Calculated properties

- Hf<sub>2</sub>Ru<sub>4</sub>CdTe (I4<sub>1</sub>/amd): PBEsol formation energy -0.34 eV/atom
- Ag<sub>2</sub>SeO<sub>3</sub> (P2<sub>1</sub>/c): r²SCAN+rVV10 formation energy -0.59 eV/atom; vs experiment: formation enthalpy -365.26 kJ/mol
- SiP<sub>4</sub>SeCl<sub>2</sub> (P2<sub>1</sub>/c): r²SCAN+rVV10 formation energy -0.52 eV/atom
- Sc<sub>2</sub>CF (R-3m): PBEsol formation energy -1.70 eV/atom